compound  system  functional  remark  Fermi level position above the In0.5Ga0.5As VBM where the stable charge state changes between -1 and -2 [eV]
As dangling bond (backed by one As, one Ga and one In) with added Cl near the interface of Al2O3 on As-terminated In0.5Ga0.5As(001)  0.9 Å below the upper Al2O3/As-terminated In0.5Ga0.5As(001) interface (interface 1), in the In0.5Ga0.5As  HSE06 hybrid DFT  one site in one model; a lower structure may be missing; the passivant doesn't stay bonded at the defect; the defect moves or rebonds away from this site; this method missed its lab check  0.34